Computed values

Calculations on an adsorbed Ir monomer at a type-B step (triangular microfacet) on Cu(111) with transition-state theory on PBEsol with r2SCAN+rVV10's prefactor (remark: the same calculation in r2SCAN+rVV10 missed its lab check on barriers; the adatom is metastable, as it's lower once it enters or rearranges the surface; only a scale, as the barrier is under 3 kT) yield a rate per path of hopping on the terrace (250 °C) of 1.2e+11 s⁻¹ and a rate per path of hopping on the terrace (400 °C) of 2.3e+11 s⁻¹. With transition-state theory on RPBE with PBEsol's prefactor, we obtain for a single Rh adatom at an A-type step on Rh(111) with Ni in every other edge site (remark: the same calculation in r2SCAN+rVV10 missed its lab check on barriers; the slab's magnetism may be an artefact; the added element's arrangement is assumed; only a scale, as the barrier is under 3 kT) a rate per path of hopping on the terrace (400 °C) of 1.7e+11 s⁻¹.